[r2SCAN] MnTa5 in No. 65, biaxially strained by -1.5% in the (001) plane: density of states within about 0.2 eV of the Fermi level = 0.940 states/eV per atom, energy relative to the unstrained cell = 7.098 meV/atom, mean in-plane stress, positive in tension = -4.672 GPa
[LDA] Ga2InRh2La3 in No. 38: volume = 22.6 Å³ per atom